{"formula": "Y4In4AlGaN10", "sg": "P2/m", "xc": "MS2", "remark": "doubtful: it includes the strain energy of another functional's geometry", "enthalpy of mixing ΔH_mix from the R-3m end members Y2In2AlN5 and Y2In2GaN5 [meV atom⁻¹]": -0.686}